{"compound": "PbAl2O4", "space_group": "Cmcm, orthorhombic", "experiment": "PbAl2O4 (P21): density = 5640 kg/m³", "method": "r²SCAN", "theoretical density [g/cc]": 5.62, "E_coh per atom [eV/atom]": 5.72}